- TiNb10VB24 [P-6m2, #187]: r²SCAN maximum local moment m_max 0.70 μ_B, volume magnetization μ0M 0.00 T, absolute spin polarisation at the Fermi level 0.00 %, min(E_non-FM) − EFM -9 meV per magnetic atom
- WCoSi [Pnma, #62]: r²SCAN (remark: the magnetic order is undecided) maximum local moment m_max 0.36 μ_B, volume magnetization μ0M 0.00 T, absolute spin polarisation at the Fermi level 0.00 %, min(E_non-FM) − EFM -2 meV per magnetic atom
- AcMgSi [P4/nmm, #129]: r²SCAN maximum local moment m_max 0.23 μ_B, volume magnetization μ0M 0.11 T, absolute spin polarisation at the Fermi level 8 %
- ScCoC [P42/mmc, #131]: r²SCAN maximum local moment m_max 1.24 μ_B, volume magnetization μ0M 0.00 T, absolute spin polarisation at the Fermi level 0.00 %, min(E_non-FM) − EFM -46 meV per magnetic atom